{"formula": "orthorhombic antipolar HfO2 (space group No. 61, Pbca) containing yttrium on 6.25% and molybdenum on 3.12% of its cation sites", "case": "stress-free, one quasi-random Hf29Y2MoO64 cell", "xc": "r2SCAN+rVV10", "remark": "not checked against measurements", "min(apc, bpc, cpc) [angstrom]": 5.006, "second-longest pseudocubic lattice parameter [angstrom]": 5.062, "long-axis lattice parameter of the pseudocubic cell [angstrom]": 5.229}
{"formula": "short-circuited Mo(110)/Pca2_1-Hf0.5Zr0.5O2(001)/Mo(110) heterostructure", "case": "8 cation planes thick, ordered alloy, bcc Mo strained to fit the film, abrupt single-domain model, polarization counted from cubic fluorite, with Mo in place of all the outermost cations and 1 O added for each outermost cation at its top interface, polarized away from the top interface", "xc": "r2SCAN+rVV10", "remark": "not checked against measurements; the film became distorted at an interface", "out-of-plane polarization at the film center normalized to the bulk value [%]": 76}